DFT results

lanthanum chromium aluminum sulfide (La3CrAlS7) in P63, arsenic dopant on a sulfur site (site 1 of 3), 1/14 substitution by r2SCAN+rVV10 → net spin magnetisation per cell 7 μ_B, maximum atom-resolved spin moment 3.253 μ_B
iron germanide (Fe3Ge) in Pm-3m, nickel dopant on a germanium site, 1/8 substitution by SOGGA (remark: doubtful) → net spin magnetisation per cell 54 μ_B
Zn4BeS3Te2 in R3m, silver dopant on a zinc site (site 3 of 4), 25% Ag doping by LDA (remark: doubtful) → net spin magnetisation per cell 0.102 μ_B, maximum atom-resolved spin moment 0.047 μ_B
MgTiF6 in Fm-3m, Au substituting for Mg, 1 in 8 by PBEsol → net spin magnetisation per cell 1 μ_B, maximum atom-resolved spin moment 0.612 μ_B
B8 MgTe, germanium dopant on a tellurium site, 1/24 substitution by TM → net spin magnetisation per cell 1.996 μ_B, maximum atom-resolved spin moment 0.481 μ_B
cryolite-type ScNa3F6, cadmium dopant on a scandium site, 1/4 substitution by r²SCAN → net spin magnetisation per cell 1 μ_B, maximum atom-resolved spin moment 0.200 μ_B
cinnabar-type CdTe in P3121, manganese dopant on a cadmium site, 1/12 substitution by vdW-DF → net spin magnetisation per cell 5 μ_B, maximum atom-resolved spin moment 4.407 μ_B
SrRuNiO6 in P312, Mn substituting for Ru, 25% Mn by HSE03 → net spin magnetisation per cell 7 μ_B, maximum atom-resolved spin moment 2.152 μ_B
Na2KPO3S in Cm, antimony dopant on a sulfur site, 1/4 substitution by WC → net spin magnetisation per cell 1 μ_B, maximum atom-resolved spin moment 0.666 μ_B
BiLa2SbTe2 in P-4m2, neutral bismuth-on-tellurium antisite defect, 24-site supercell by PBEsol (remark: doubtful) → net spin magnetisation per cell 0.334 μ_B, maximum atom-resolved spin moment 0.105 μ_B
Ag3PS4 in Pmn21, chromium dopant on a silver site (site 1 of 2), 1/12 substitution by SCAN+rVV10 → net spin magnetisation per cell 5 μ_B, maximum atom-resolved spin moment 4.157 μ_B
HfTi2SiO8 in P2, N substituting for O (next to 1 Si), 1 in 16 by r²SCAN → net spin magnetisation per cell 1 μ_B, maximum atom-resolved spin moment 0.663 μ_B
tantalum vanadium oxide (TaVO5) in Pnma, germanium dopant on an oxygen site (site 3 of 4), 1/20 substitution by PBEsol → net spin magnetisation per cell 1.999 μ_B
chromium aluminum fluoride (CrAlF6) in R-3, neutral aluminum vacancy, 32-site supercell by N12 → net spin magnetisation per cell 9 μ_B, maximum atom-resolved spin moment 2.752 μ_B
Ba3Fe2O5Te in P4/mmm, N substituting for O (site 2 of 2), 1 in 15 by HSE06 (remark: not the ground state) → net spin magnetisation per cell 29.66 μ_B, maximum atom-resolved spin moment 4.049 μ_B
PdIn in Pm-3m, Fe substituting for Pd, 6.25% Fe by mTASK (remark: doubtful) → net spin magnetisation per cell 2.788 μ_B
wolframite-type MoNiO4 in P2/c, aluminum dopant on a nickel site, 1/4 substitution by TASK (remark: not the ground state) → net spin magnetisation per cell 4.999 μ_B, maximum atom-resolved spin moment 1.583 μ_B
Zr2N2O in I4/mmm, neutral Zr interstitial, 25-atom cell by PBEsol (remark: doubtful: the moment doesn't fit the electron count, so bands are partly filled on this k-mesh) → net spin magnetisation per cell 1.777 μ_B, maximum atom-resolved spin moment 0.364 μ_B
Cs2NaYCl6 in Fm-3m, S substituting for Cl, 1 in 24 by TASK → net spin magnetisation per cell 0.998 μ_B, maximum atom-resolved spin moment 0.534 μ_B
lithium vanadium oxide (LiV3O8) in P21/m, germanium dopant on a vanadium site (5-fold site), 1/12 substitution by PBEsol → net spin magnetisation per cell 1 μ_B, maximum atom-resolved spin moment 0.401 μ_B
cadmium sulfide (CdS) in R3m, neutral cadmium vacancy (site 2 of 3), 24-site supercell by OFR2 (remark: doubtful: the moment doesn't fit the electron count, so bands are partly filled on this k-mesh) → net spin magnetisation per cell 1.748 μ_B, maximum atom-resolved spin moment 0.274 μ_B
strontium lanthanum oxide (SrLa2O4) in Fd-3m, hafnium dopant on a lanthanum site, 1/8 substitution by optB88-vdW (remark: doubtful: the moment doesn't fit the electron count, so bands are partly filled on this k-mesh) → net spin magnetisation per cell 0.888 μ_B, maximum atom-resolved spin moment 0.061 μ_B
MoCuO4-III, hydrogen dopant on an oxygen site (next to 1 Cu and 2 Mo), 12.5% H doping by r²SCAN (remark: not the ground state) → net spin magnetisation per cell 1 μ_B, maximum atom-resolved spin moment 0.521 μ_B
Al3P2As in P-4m2, neutral aluminum vacancy (site 1 of 4), 48-site supercell by LDA (remark: doubtful) → net spin magnetisation per cell 0.001 μ_B, maximum atom-resolved spin moment 0.000 μ_B